DFT results

KLaHf2O6 (Amm2), at 2 GPa | PBEsol | computed band gap: 3.48 eV
rhombohedral barium titanium oxide (R3m), ε_biax = +1.5% in the (0001) plane | PBEsol0 | computed band gap: 4.59 eV [experimental value: unstrained BaTiO3 (perovskite): band gap = 3.4 eV (thermal gap (electron-hole ionisation enthalpy), extrapolated to 0 K)]
MnFe5Ni6 (P4/mmm) | PBE | computed band gap: 0.00 eV
BaSnTi2O6 (Amm2) | HSE06 | computed band gap: 2.72 eV